Simulation summary

Ca2IrPt3Si4 in C222, Zr substituting for Ca, 1 in 6
functional: PBEsol
density of electronic states g(E) within roughly 0.4 eV on either side of the Fermi level: 0.368 states/eV per atom